Computed values

We ran optB88-vdW//r²SCAN+rVV10 on the reaction C-H* + RuO4 → C-(RuO4·H)* on amorphous SiO2 with a methylated surface, used as a model of SiOCH, having 2.8 Si-CH3 and 1.4 OH per square nanometer (1.45 nm² cell) (remark: r2SCAN+rVV10 missed its lab check on barriers; a lower, reacted state exists; one patch of a glass that a learned potential made; the slab may have a lower form) and found that its activation barrier relative to the adsorbed state is 1.37 eV.
We ran HSE06-D3(BJ)//r²SCAN+rVV10 on the reaction BH3(g) → BH2* + H* (dissociative adsorption) at the two atoms of one dimer (bare Si and bare Si) on clean Si(001)-(2×1) (2.36 nm² cell) (remark: r2SCAN+rVV10 missed its lab check on barriers) and found that its E_a from the adsorbed state is 0.08 eV, its energy of the transition state above the separated reactants is -2.06 eV and its backward reaction barrier is 0.02 eV.